Calculated properties

formula, space group, system, functional, "near-Fermi-level density of states (DOS, window half-width ≈ 0.2 eV) [states/eV per atom]"
MoNbN₂, "P3m1, no. 156", -, revTPSS, 0.322
WSbI, "P6̄m2, no. 187", at 1.5 GPa, r²SCAN, 0.864